Simulation summary

When Os4AlGaO8 (F-43m) (on the lattice of Fe4AlGaO8) is calculated with DFT (PBEsol), the mean density of states in a window of roughly ±0.4 eV centred on E<sub>F</sub> is 0.649 states/eV per atom.
We ran PBEsol+D3(BJ) on SnSiSe<sub>4</sub> (P-3m1) (remark: doubtful) and found that its mean density of states in a window of roughly ±0.4 eV centred on E<sub>F</sub> is 0.329 states/eV per atom.
We ran DFT-LDA on spinel FeNi<sub>2</sub>S<sub>4</sub> (-0.75% biaxial strain in the (111) plane) and found that its mean density of states in a window of roughly ±0.4 eV centred on E<sub>F</sub> is 0.537 states/eV per atom.
When Sr<sub>2</sub>Cu<sub>3</sub>O<sub>4</sub>Br<sub>2</sub> (I4/mmm) (+1% uniaxial strain along [001], other dimensions held) is calculated with vdW-DF, the mean density of states in a window of roughly ±0.4 eV centred on E<sub>F</sub> is 0.305 states/eV per atom and the largest local spin magnetic moment μ<sub>spin</sub> is 0.000 μB.
We ran DFT (PBE) on Cu<sub>6</sub>SeS<sub>5</sub> (P3m1) and found that its mean density of states in a window of roughly ±0.4 eV centred on E<sub>F</sub> is 0.335 states/eV per atom.
We ran RPBE on HfNbCN (P2<sub>1</sub>/m) and found that its mean density of states in a window of roughly ±0.4 eV centred on E<sub>F</sub> is 0.327 states/eV per atom.
We ran r2SCAN meta-GGA on WReS<sub>2</sub>Se<sub>2</sub> (Pm) (+1.5% biaxial strain in the (001) plane) and found that its mean density of states in a window of roughly ±0.4 eV centred on E<sub>F</sub> is 0.389 states/eV per atom.
We ran r2SCAN meta-GGA on TiTa<sub>2</sub>NbCo<sub>8</sub> (R3m) and found that its mean density of states in a window of roughly ±0.4 eV centred on E<sub>F</sub> is 1.085 states/eV per atom, its spin polarization P close to the Fermi level is 1.76 % and its largest local spin magnetic moment μ<sub>spin</sub> is 1.547 μB.
When tantalum diboride (TaB<sub>2</sub>) (P6<sub>3</sub>/mmc) (on the lattice of WB2) is calculated with DFT-LDA, the mean density of states in a window of roughly ±0.4 eV centred on E<sub>F</sub> is 0.108 states/eV per atom.
We ran MS2 on NbAsP (Cm) and found that its mean density of states in a window of roughly ±0.4 eV centred on E<sub>F</sub> is 0.121 states/eV per atom.
We ran PBE+D3(BJ) on Nb<sub>3</sub>MoS<sub>7</sub>Se (P3m1) (+1.5% biaxial strain in the (0001) plane, other dimensions held) (remark: doubtful) and found that its mean density of states in a window of roughly ±0.4 eV centred on E<sub>F</sub> is 0.541 states/eV per atom.
When Ru2PS2Br (P21) (+2.25% biaxial strain in the (001) plane, other dimensions held) is calculated with r2SCAN+SOC (remark: doubtful: the average over energy may be far from the value at the Fermi level itself, and can even change the other way), the mean density of states in a window of roughly ±0.4 eV centred on E<sub>F</sub> is 0.188 states/eV per atom.
We ran r2SCAN meta-GGA on MnCoNi<sub>2</sub> (Pmmm) and found that its mean density of states in a window of roughly ±0.4 eV centred on E<sub>F</sub> is 0.804 states/eV per atom and its largest local spin magnetic moment μ<sub>spin</sub> is 3.740 μB.
When Hf<sub>3</sub>Ta<sub>2</sub>NbC<sub>6</sub> (C2/m) (+2% biaxial strain in the (001) plane, other dimensions held) is calculated with DFT (PBE), the mean density of states in a window of roughly ±0.4 eV centred on E<sub>F</sub> is 0.297 states/eV per atom, the E(ε) − E(0) is 18.86 meV per atom and the average of the two in-plane principal stresses (tension taken as positive) is 12.35 GPa.
When Pb2Si6C7Ge (P3m1) is calculated with DFT (PBEsol), the mean density of states in a window of roughly ±0.4 eV centred on E<sub>F</sub> is 0.132 states/eV per atom.
We ran r2SCAN+rVV10 on MoSi7C8 (R3m) (at 4 GPa) and found that its mean density of states in a window of roughly ±0.4 eV centred on E<sub>F</sub> is 0.131 states/eV per atom.
We ran DFT (PBE) on MnFePt (Fmm2) and found that its mean density of states in a window of roughly ±0.4 eV centred on E<sub>F</sub> is 1.159 states/eV per atom and its largest local spin magnetic moment μ<sub>spin</sub> is 2.586 μB.
We ran rev-vdW-DF2 on PbSi<sub>2</sub>C<sub>2</sub>Sn (P3m1) (remark: doubtful) and found that its mean density of states in a window of roughly ±0.4 eV centred on E<sub>F</sub> is 0.241 states/eV per atom.
When NbSiC<sub>2</sub> (P3m1) is calculated with MS2, the mean density of states in a window of roughly ±0.4 eV centred on E<sub>F</sub> is 0.395 states/eV per atom.
We ran AM05 on HfZrCrN<sub>3</sub> (P3m1) and found that its mean density of states in a window of roughly ±0.4 eV centred on E<sub>F</sub> is 0.321 states/eV per atom and its largest local spin magnetic moment μ<sub>spin</sub> is 2.077 μB.
We ran DFT (PBEsol) on NbVO<sub>4</sub> (I4<sub>1</sub>md) (-1.5% uniaxial strain along [001]) and found that its mean density of states in a window of roughly ±0.4 eV centred on E<sub>F</sub> is 0.400 states/eV per atom, its spin polarization P close to the Fermi level is 68.04 %, its largest local spin magnetic moment μ<sub>spin</sub> is 1.265 μB, its E(ε) − E(0) is 2.155 meV per atom and its uniaxial stress (+ tensile, − compressive) is -4.414 GPa.
When B2 MgSc (Pm-3m) is calculated with DFT (PBEsol), the mean density of states in a window of roughly ±0.4 eV centred on E<sub>F</sub> is 1.114 states/eV per atom.
We ran DFT (PBE) on Ga<sub>5</sub>AlN<sub>3</sub>Sb<sub>3</sub> (Pm) (+1% biaxial strain in the (010) plane) (remark: doubtful) and found that its mean density of states in a window of roughly ±0.4 eV centred on E<sub>F</sub> is 0.141 states/eV per atom.
We ran r2SCAN meta-GGA on Zr<sub>2</sub>WMo<sub>3</sub>N<sub>6</sub> (P3m1) and found that its mean density of states in a window of roughly ±0.4 eV centred on E<sub>F</sub> is 0.370 states/eV per atom.
We ran DFT (PBEsol) on PdNi2 (Immm) (spins ferromagnetic) and found that its mean density of states in a window of roughly ±0.4 eV centred on E<sub>F</sub> is 1.542 states/eV per atom, its spin polarization P close to the Fermi level is -67.98 % and its largest local spin magnetic moment μ<sub>spin</sub> is 0.745 μB.
We ran DFT (PBEsol) on VSi5C6 (P3m1) (spins alternating (10-10) planes) and found that its mean density of states in a window of roughly ±0.4 eV centred on E<sub>F</sub> is 0.183 states/eV per atom, its largest local spin magnetic moment μ<sub>spin</sub> is 0.000 μB and its total energy referenced to the ferromagnetically initialised calculation is 9.10 meV per V atom.
When PbSiGe<sub>2</sub> (Cm) (P1 order with 50% unlike pairs) is calculated with r2SCAN meta-GGA, the mean density of states in a window of roughly ±0.4 eV centred on E<sub>F</sub> is 0.117 states/eV per atom and the ΔE vs. Cm order is 48.26 meV per atom.
We ran DFT (PBEsol) on Mo<sub>6</sub>InSe<sub>8</sub> Chevrel phase and found that its mean density of states in a window of roughly ±0.4 eV centred on E<sub>F</sub> is 0.544 states/eV per atom.
When ZrWC (Fmmm) is calculated with DFT (PBEsol), the mean density of states in a window of roughly ±0.4 eV centred on E<sub>F</sub> is 0.518 states/eV per atom and the ΔE vs. Ima2 order is -17.97 meV per atom.
We ran r2SCAN+SOC on Ca2MgPbGe2 (I-4) and found that its mean density of states in a window of roughly ±0.4 eV centred on E<sub>F</sub> is 0.291 states/eV per atom.
When WMo2ReSe8 (Pmm2) (+2% biaxial strain in the (010) plane) is calculated with optB86b-vdW, the mean density of states in a window of roughly ±0.4 eV centred on E<sub>F</sub> is 0.246 states/eV per atom.
When InBN<sub>2</sub> (R3) is calculated with DFT (PBE) (remark: doubtful), the mean density of states in a window of roughly ±0.4 eV centred on E<sub>F</sub> is 0.062 states/eV per atom.